{"formula": "monoclinic InGaZnO4", "sg": "No. 10", "case": "Hg atom occupying a Ga lattice site, cation-ordered phase, lowest-total-energy configuration at each defect charge", "xc": "hybrid DFT (HSE06)", "remark": "the supercell may bias an open shell's anisotropy; not checked against measurements", "formation energy sensitivity to equibiaxial tensile strain in the (001) plane for the defect with charge 0, ∂E_form/∂ε [meV/%]": -134, "formation energy change per unit tensile strain under [100] uniaxial stress, defect charge 0 [meV/%]": -35}
{"formula": "monoclinic HfO2", "case": "Rh atom occupying a Hf lattice site, global-minimum configuration found for each charge state", "xc": "DFT (r2SCAN)", "remark": "the spin is unsure; the supercell may bias an open shell's anisotropy; not checked against measurements", "rate of change of the formation energy with equibiaxial tensile strain in (001), charge +1, Fermi level at the top of the valence band [meV/%]": 119, "dE^f/dε under [100] uniaxial tension, charge state +1, EF = EV [meV/%]": 44}
{"formula": "α-Al2O3", "case": "Mg atom occupying an Al lattice site adjacent to H at an interstitial site, global-minimum configuration found for each charge state", "xc": "DFT (r2SCAN)", "remark": "the supercell may bias an open shell's anisotropy; not checked against measurements", "rate of change of the formation energy with equibiaxial tensile strain in (001), charge +2, Fermi level at the top of the valence band [meV/%]": -98, "strain derivative of the defect formation energy for uniaxial stress along [100] (tensile strain positive), charge state +2, EF at the VBM, minimum over defect orientations [meV/%]": -51, "max. dE_f/dε over orientations (uniaxial stress ∥ [100], tensile ε > 0, q = +2, EF = E_VBM) [meV/%]": -23}
{"formula": "baddeleyite (ZrO2)", "case": "F atom occupying an O lattice site adjacent to a N atom occupying an O lattice site, global-minimum configuration found for each charge state", "xc": "hybrid DFT (HSE06)", "remark": "the pair may not be bound; the supercell may bias an open shell's anisotropy; not checked against measurements", "rate of change of the formation energy with equibiaxial tensile strain in (001), charge +3, Fermi level at the top of the valence band [meV/%]": 10, "dE^f/dε under [100] uniaxial tension, charge state +3, EF = EV [meV/%]": 36}
{"formula": "monoclinic Ga2O3", "case": "Cl atom occupying an O lattice site adjacent to a N atom occupying an O lattice site, global-minimum configuration found for each charge state", "xc": "hybrid DFT (HSE06)", "remark": "the supercell may bias an open shell's anisotropy; not checked against measurements", "rate of change of the formation energy with equibiaxial tensile strain in (001), charge +1, Fermi level at the top of the valence band [meV/%]": -175, "dE^f/dε under [100] uniaxial tension, charge state +1, EF = EV [meV/%]": -25}
{"formula": "β-Si3N4", "case": "Rh atom occupying a Si lattice site, global-minimum configuration found for each charge state", "xc": "DFT (r2SCAN)", "remark": "the supercell may bias an open shell's anisotropy; not checked against measurements", "rate of change of the formation energy with equibiaxial tensile strain in (001), charge -1, Fermi level at the top of the valence band [meV/%]": -182, "strain derivative of the defect formation energy for uniaxial stress along [100] (tensile strain positive), charge state -1, EF at the VBM, minimum over defect orientations [meV/%]": -166, "max. dE_f/dε over orientations (uniaxial stress ∥ [100], tensile ε > 0, q = -1, EF = E_VBM) [meV/%]": 14}
{"formula": "alpha-quartz GeO2", "sg": "P3121", "case": "B on Ge's site, in its lowest form at each charge", "xc": "DD-r2SCAN", "remark": "the supercell may bias an open shell's anisotropy; not checked against measurements", "formation energy sensitivity to equibiaxial tensile strain in the (001) plane for the defect with charge 0, ∂E_form/∂ε [meV/%]": 30, "rate of change of the formation energy with uniaxial-stress tensile strain along [100], q = 0, lowest value over orientations [meV/%]": 1, "strain derivative of the defect formation energy for uniaxial stress along [100] (tensile strain positive), charge state 0, maximum over defect orientations [meV/%]": 30}